Simulation summary

transition-state theory on rev-vdW-DF2//r2SCAN+rVV10 gives the reaction C-H* + RuO4 → C-(RuO4·H)* at a full inhibitor layer of (dimethylamino)dimethyl(octyl)silane (bound by SiMe2(nOct)(NMe2) + H* → SiC10H23* + C2H7N; 0.7 per nm²) on methyl-functionalized amorphous SiO2 (model of SiOCH) with 2.8 Si-CH3/nm² and 1.4 OH/nm² (1.45 nm² periodic slab, gas held at 10 Pa) (remark: not checked against measurements; an unconfirmed saddle; one patch of a glass that a learned potential made; the product can fall back, so it assumes a further step that takes 1 s; the slab may have a lower form; with estimated vibrations) a log10 of the net rate per site in s⁻¹, ignoring competing reactions (150 °C) of -9.1, a log10 of the net rate per site in s⁻¹, ignoring competing reactions (250 °C) of -7.9 and a log10 of the net rate per site in s⁻¹, ignoring competing reactions (350 °C) of -8.6.